First-principles data

formula, system, functional, remark, transition level below conduction band (0/-1) [eV], transition level above valence band (0/-1) [eV]
N on O's site in amorphous InGaZnO4 of low density (4.75 g/cm³), "at an O site originally bonded to Ga at 1.83 Å, Ga at 1.85 Å, Zn at 1.90 Å", HISS, "a learned potential made the glass; not checked against measurements, and a related check on crystals missed; a single hole may be bound too weakly; one site in one model", 0.48, 2.98